{"formula": "Ti₂S", "sg": "Pnnm", "xc": "DFT-PBEsol", "TCR at room temperature [% per K]": 0.40, "ρ(77 K) [micro-ohm cm]": 7.5, "resistivity of a 8 nm nanowire along the most favorable of the three axes at room temperature [micro-ohm cm]": 77, "current-weighted average electron MFP ⟨ℓ⟩ at room temperature [nm]": 2.9, "Drude relaxation time at room temperature [fs]": 12, "electron thermal conductivity k_e at room temperature (WF law) [W/m·K]": 8.7}